First-principles data

Calculations on the (100) face of MnP-type tungsten monophosphide (Pnma, orthorhombic) (11.4 Å thin film) with DFT (LDA) yield a DOS within ~0.2 eV of E_F of 0.467 states/eV per atom.